Computed values

According to r²SCAN with semicore states, an O atom (bonded to 2 In and 2 Zn at 1.91 to 2.33 Å) in amorphous InGaZnO4 (quenched, defect-free, sample ID 5) (remark: such values missed their lab check; a learned potential made the glass) has a quadrupole coupling C_Q of ¹⁷O of -2.82 MHz.